Simulation summary

When the (001) surface of Ra2PdO3 (Immm, No. 71) (film 13.5 angstroms in thickness) is calculated with r²SCAN, the ⟨d_NN⟩ is 2.295 angstrom, the film thickness t from the outermost nuclear positions is 10.87 angstrom and the minimum interatomic distance is 2.043 angstrom.
We ran r²SCAN on the (100) surface of Pd8SbP2 (C2/m) (10.6 Å film) and found that its ⟨d_NN⟩ is 2.376 angstrom, its film thickness t from the outermost nuclear positions is 9.603 angstrom and its minimum interatomic distance is 2.307 angstrom.
We ran r2SCAN+rVV10 on a sheet of Pb2Bi2S5 (P-3m1) (1 layer) and found that its ⟨d_NN⟩ is 2.852 angstrom, its out-of-plane distance between the outermost atoms is 13.56 angstrom and its a-axis length is 4.082 angstrom.
When the (11-20) surface of CaBi2O6 (P-31m, No. 162) (film 11.1 angstroms in thickness) is calculated with HSE, the ⟨d_NN⟩ is 2.082 angstrom, the film thickness t from the outermost nuclear positions is 10.18 angstrom and the minimum interatomic distance is 1.946 angstrom.
When the (110) surface of Co2ZnSi (Fm-3m, No. 225) (film 3.9 angstroms in thickness) is calculated with r²SCAN, the ⟨d_NN⟩ is 2.361 angstrom, the film thickness t from the outermost nuclear positions is 2.663 angstrom and the minimum interatomic distance is 2.311 angstrom.
When the (110) surface of SrGeN2 (I-42d, No. 122) (film 8.0 angstroms in thickness) is calculated with HSE, the ⟨d_NN⟩ is 1.991 angstrom, the film thickness t from the outermost nuclear positions is 6.812 angstrom and the minimum interatomic distance is 1.741 angstrom.
When the (100) surface of Hf4RhPd (Cmmm) (6.9 Å film) is calculated with r²SCAN, the ⟨d_NN⟩ is 2.737 angstrom, the film thickness t from the outermost nuclear positions is 4.565 angstrom and the minimum interatomic distance is 2.681 angstrom.
When the (100) surface of CaY2O2 (I4/mmm, No. 139) (film 7.8 angstroms in thickness) is calculated with r²SCAN, the ⟨d_NN⟩ is 2.430 angstrom, the film thickness t from the outermost nuclear positions is 6.659 angstrom and the minimum interatomic distance is 2.158 angstrom.
When the (001) surface of YP5 (P21/m, No. 11) (film 10.3 angstroms in thickness) is calculated with r²SCAN, the ⟨d_NN⟩ is 2.286 angstrom, the film thickness t from the outermost nuclear positions is 8.666 angstrom and the minimum interatomic distance is 2.133 angstrom.
We ran r²SCAN on the (10-10) surface of La3PdGa3Ge2 (P-62m, No. 189) (film 12.5 angstroms in thickness) and found that its ⟨d_NN⟩ is 2.759 angstrom, its film thickness t from the outermost nuclear positions is 11.35 angstrom and its minimum interatomic distance is 2.589 angstrom.
We ran HSE on the (010) surface of InGa4P4As (Cm, No. 8) (film 5.9 angstroms in thickness) and found that its ⟨d_NN⟩ is 2.369 angstrom, its film thickness t from the outermost nuclear positions is 4.515 angstrom and its minimum interatomic distance is 2.317 angstrom.
When the (110) surface of Ti2TaFe (P4/mmm, No. 123) (film 10.5 angstroms in thickness) is calculated with r²SCAN, the ⟨d_NN⟩ is 2.549 angstrom, the film thickness t from the outermost nuclear positions is 8.440 angstrom and the minimum interatomic distance is 2.378 angstrom.
When the (10-10) surface of ScZn2 (P63/mmc, No. 194) (film 13.5 angstroms in thickness) is calculated with r²SCAN, the ⟨d_NN⟩ is 2.703 angstrom, the film thickness t from the outermost nuclear positions is 12.34 angstrom and the minimum interatomic distance is 2.525 angstrom.
When the (11-20) surface of MgHg3SeTe3 (R3m, No. 160) (film 4.5 angstroms in thickness) is calculated with r²SCAN, the ⟨d_NN⟩ is 2.690 angstrom, the film thickness t from the outermost nuclear positions is 2.976 angstrom and the minimum interatomic distance is 2.590 angstrom.
When the (100) surface of ordered Zr0.75Ti0.25N (I4/mmm, No. 139) (film 9.0 angstroms in thickness) is calculated with r²SCAN, the ⟨d_NN⟩ is 2.144 angstrom, the film thickness t from the outermost nuclear positions is 6.858 angstrom and the minimum interatomic distance is 2.012 angstrom.
When the (110) surface of Nb3MoRu2 (P4/mmm, No. 123) (film 9.0 angstroms in thickness) is calculated with r²SCAN, the ⟨d_NN⟩ is 2.650 angstrom, the film thickness t from the outermost nuclear positions is 6.821 angstrom and the minimum interatomic distance is 2.531 angstrom.
When the (010) surface of Sr4Ca3Au2 (C2/m) (4.1 Å film) is calculated with r²SCAN, the ⟨d_NN⟩ is 2.989 angstrom, the film thickness t from the outermost nuclear positions is 4.708 angstrom and the minimum interatomic distance is 2.831 angstrom.
When the (100) surface of ZrMoSi (Pnma, No. 62) (film 3.5 angstroms in thickness) is calculated with r²SCAN, the ⟨d_NN⟩ is 2.554 angstrom, the film thickness t from the outermost nuclear positions is 2.442 angstrom and the minimum interatomic distance is 2.512 angstrom.
We ran HSE on the (010) surface of Mg3Zn3S5Se (Cm, No. 8) (film 5.9 angstroms in thickness) and found that its ⟨d_NN⟩ is 2.324 angstrom, its film thickness t from the outermost nuclear positions is 4.218 angstrom and its minimum interatomic distance is 2.252 angstrom.
We ran r²SCAN on the (100) surface of BaAg2Al2 (P4/nmm) (4.6 Å film) and found that its ⟨d_NN⟩ is 2.735 angstrom, its film thickness t from the outermost nuclear positions is 2.917 angstrom and its minimum interatomic distance is 2.570 angstrom.
When the (110) surface of SmTl (Pm-3m) (5.5 Å film) is calculated with GGA-PBEsol (remark: doubtful: the cells may differ in a second way, such as a distortion that only some of them made, so their differences needn't come from the stated change), the ⟨d_NN⟩ is 3.313 angstrom, the film thickness t from the outermost nuclear positions is 2.998 angstrom and the minimum interatomic distance is 3.313 angstrom.
When the (010) surface of Ag2PdO2 (Immm, No. 71) (film 9.0 angstroms in thickness) is calculated with r²SCAN, the ⟨d_NN⟩ is 2.140 angstrom, the film thickness t from the outermost nuclear positions is 6.854 angstrom and the minimum interatomic distance is 2.037 angstrom.
We ran HSE on the (110) surface of cubic Rb3Bi (film 6.3 angstroms in thickness) and found that its ⟨d_NN⟩ is 3.786 angstrom, its film thickness t from the outermost nuclear positions is 3.816 angstrom and its minimum interatomic distance is 3.782 angstrom.
When the (11-20) surface of Hf6AlN (R-3, No. 148) (film 12.4 angstroms in thickness) is calculated with r²SCAN, the ⟨d_NN⟩ is 2.290 angstrom, the film thickness t from the outermost nuclear positions is 11.42 angstrom and the minimum interatomic distance is 2.060 angstrom.